First-principles data

clean, dimerized Si0.5Ge0.5(100) with p(2x2) dimer buckling, surface Si atom (bonded to 3 Ge, and to Cl of the adsorbate; 0.6 Å below the adsorbate-free surface's top heavy atom) beside intact adsorbed TaCl5, adsorption density 0.82 nm⁻² by r²SCAN+rVV10 (remark: one random arrangement of the alloy; partly dissociated, with a bond stretched by over 18%) -> shortest Si–Ge bond length 2.40 Å, Si-Ge bond length (max) 2.42 Å, distance from surface Si to the bonded Cl atom of the adsorbate 2.19 Å